GeSeTe in P3m1
functional: optB88-vdW
remark: doubtful: it includes the strain energy of another functional's geometry
excess enthalpy over a mechanical mixture of P-3m1 GeTe2 and P-3m1 GeSe2: 36.31 meV/atom